DFT results

At the harmonic transition-state theory on optB88-vdW//rev-vdW-DF2 level, the reaction Ru(chd)(CO)3* → Ru(CO)3* + chd* on Ru(10-15) precovered with 5.9 O per nm² (1.69 nm² cell, chd: 1,3-cyclohexadiene) (remark: the same calculation in rev-vdW-DF2 missed its lab check on clean surfaces' barriers; a ligand is bound by another atom than usual; the layer rearranges into a higher form than its reference, and a lower one may exist; an adsorbed state may be short-lived; the barrier may be far too high, as the path may not begin at the reactant's lowest pose; the search may have missed a lower arrangement of the layer; DFT didn't follow the whole path; may be too fast, as any rise to the separated fragments isn't counted) shows a log10 of the forward rate constant in s⁻¹ (200 °C) of -1.1, a log10 of the forward rate constant in s⁻¹ (300 °C) of 1.6 and a log10 of the forward rate constant in s⁻¹ (400 °C) of 3.6.
According to harmonic transition-state theory on r2SCAN+rVV10//rev-vdW-DF2, the reaction Rh(EtCp)(cod)* + O* → Rh(cod)* + cyclo[C(CH2CH3)CH(O)CHCHCH]* on Rh(100) (cod: 1,5-cyclooctadiene) (remark: the same calculation in rev-vdW-DF2 missed its lab check on barriers; an adsorbed state has a lower form, perhaps behind a barrier; only an estimate, as no saddle converged) has a log10 of the forward rate constant in s⁻¹ (200 °C, per site at unit coverages) of 5.2, a log10 of the forward rate constant in s⁻¹ (300 °C, per site at unit coverages) of 6.6 and a log10 of the forward rate constant in s⁻¹ (400 °C, per site at unit coverages) of 7.5.